Calculated properties

Compound  Symmetry  Case  Method  Remark  Result
NbN  P-6m2  Pt migration by the vacancy mechanism, on Nb's site, paired with a vacancy of Nb  DFT (r2SCAN)  not checked against measurements; activation energies built on it missed their lab check  activation energy for migration within the (001) plane 3.12 eV; upper bound on the migration barrier for three-dimensional diffusion 3.78 eV; highest transition-state energy among the impurity hops, referenced to the ground-state impurity–vacancy complex 2.79 eV
Nb_4 on low-temperature (α) cristobalite SiO$_2$(101), 4.9 F·nm⁻²  -  most stable isomer lying flat on the surface  r2SCAN+rVV10  -  shortest Nb-Nb distance in the cluster 2.24 Å; shortest distance to a surface F atom 2.17 Å; overall charge state of the cluster from Bader charge analysis 1.18 e; total Hirshfeld spin moment of the cluster 1.9 μB; binding energy of the cluster to the surface, relative to the free cluster in the same frozen geometry (positive if bound) 2.29 eV
Zn_Hf point defect close to the interface of amorphous HfO$_2$ on amorphous InGaZn$_4$O$_7$  -  a-HfO$_2$ side of interface 1, 5.9 Å in, bonded to 6 O, E$_F$ = E$_{VBM}$ of amorphous InGaZn$_4$O$_7$, against elemental hcp Zn and hcp Hf  HISS  one site in one model; a hybrid's energy for a metal is a doubtful reference; not checked against measurements  formation energy of the defect with charge q = -1 12.68 eV; formation energy of the defect with charge q = -2 14.47 eV
amorphous Al$_2$O$_3$ on an amorphous InGa$_3$Zn$_2$O$_8$ substrate  -  O atom (bonded to 1 S at 1.50 Å and 1 Zn at 2.04 Å with an angle of 128°; bonded to the added S; 1.5 Å into the amorphous InGa3Zn2O8 from the interface) at an O vacancy with added S (charge +6; 0.3 Å into the amorphous InGa3Zn2O8 from the interface) in a stack  hybrid DFT (HSE06)  one small model of the interface; includes a wider rearrangement of the stack; an unsure alignment; atoms move off their sites; the passivant doesn't stay bonded at the defect  IAO-derived net atomic charge q(O) in the ground state -0.91 e
cubic CoSi  P2$_1$3, cubic  He interstitial (He$_{\mathrm{i}}$), alternative low-energy configuration, He coordinated to 1 Co and 3 Si, 1.51 Å from the closest Co site of the defect-free lattice  DFT (r2SCAN)  -  nearest He–Co separation 1.77 Å; nearest He–Si separation 1.87 Å
amorphous Ga-Zn-O with Ga:Zn = 1:1  -  O atom (bonded to 1 Ga and 2 Zn; 3.31 Å from the defect) at an O vacancy (charge 0; the missing O was bonded to 4 Zn; nearest metals Zn at 1.8 Å, Zn at 1.8 Å, Zn at 1.9 Å, Zn at 3.0 Å and Ga at 3.3 Å)  DFT (r2SCAN)  such values missed their lab check; a learned potential made the glass; the sign means little, as η is near 1  C_Q (e²qQ/h) of ¹⁷O -3.55 MHz; EFG tensor asymmetry 0.90
SiH$_2$I$_2$* → SiH$_2$I* + I* on Cl-precovered, Si-terminated tetragonal MoSi$_2$(112) (8.1 Cl/nm²)  -  surface cell area 1.24 nm²  rev-vdW-DF2  this method missed its lab check on clean surfaces' barriers; the layer has a lower arrangement that the search missed; the surface itself rearranges; the layer rearranges into a higher form than its reference, and a lower one may exist; may include a further rebuilding of the surface; the barrier may be too low, as DFT didn't follow the whole path  E$_{TS}$ relative to the gas-phase reactant 1.75 eV
Si(OH)$_3$–OSi(OH)$_2$F + H2O (aqueous Si–O cleavage, SiO$_2$ cluster model)  -  associative pathway in pure water, 3 extra explicit H2O  PBE0-D3(BJ)/SMD//B3LYP-D4  this method missed its lab check; in ωB97M-V/SMD it lies below a neighboring minimum, so is no barrier from that side  ΔG(separated reactants → TS2) at 25 °C (H transfer) 66.5 kJ/mol; free energy of the third transition state (Si-O bond breaking with hydrogen transfer) with respect to the isolated reactants at 25 °C 67.6 kJ/mol